Calculated properties

ScAl (#221), off-stoichiometric, +0.2 at.% Sc by r2SCAN + dilute-defect thermodynamics (remark: this method missed its lab check on diffusion in compounds; a lower path may exist) => effective activation energy for diffusion via the Sc interstitial at 300 °C (formation + migration) 4.68 eV